Simulation summary

Compound, Space group, Functional, Average volume per atom [A^3/atom]
SrNb2O4, Pnma, r²SCAN, 12.3
TiBeCd7Si7As12P4, P1, B3LYP, 23.8
MgNiTa4O12, Cmmm, PBE0, 11.3
Mg3Be4CdH16, P-4, r²SCAN, 10.8
Ni3RhPt2, P2/m, r²SCAN, 12.9
CuAlSi2N4, I-4, r²SCAN, 9.8
Lu2Hf3, Cmcm, r²SCAN, 24.6
Hf2Pt2SnGe, R3m, r2SCAN+rVV10, 20.1
NaGdGe38Te8Se32, P1, r²SCAN, 25.6
Sc2Te2Se, R-3m, r²SCAN, 28.5
BaNbF6, C2/m, r²SCAN, 15.2
Pb8Te, I4/mmm, r2SCAN+rVV10, 30.5
BaLuHO2, P212121, r²SCAN, 16.0
Zn6Ti13O32, R3, HSE06, 11.6
Tl2CoTeO7, Imma, r2SCAN+U, 12.4
Ge7As5, Pbam, r²SCAN, 29.5
CsSi3BP4, Pbcm, vdW-DF-cx, 23.0
MnRu3, P6_3/mmc, r²SCAN, 13.5
Ta4W4PtC4N3, P-6m2, PBEsol, 11.2
α-RhBi4, -, r2SCAN+rVV10, 28.2
Sc3Zr6C8, P3m1, r²SCAN, 13.9
Ni2Ga2Ge, P-3m1, r²SCAN, 13.7
HgCdIn4Se8, F-43m, r2SCAN+rVV10, 26.4
V4Fe2Pt3, I4/mmm, r²SCAN, 13.4
Na7LiPt8As8S16, P1, rev-vdW-DF2, 21.8
In2Mo3O12, R-3c, r2SCAN+rVV10, 19.4
TiNbReHg, P4/nmm, r²SCAN, 17.6
CeMnGe, P4/nmm, r²SCAN, 21.9
ordered Ta0.5Nb0.5S2, P-6m2, r2SCAN+rVV10, 19.5
Cs3Sr2Ta3O10, P2_1/m, r2SCAN+rVV10, 22.8
MgHfF6, Fm-3m, r²SCAN, 15.7
LaSm2SbO7, Cmcm, r²SCAN, 14.5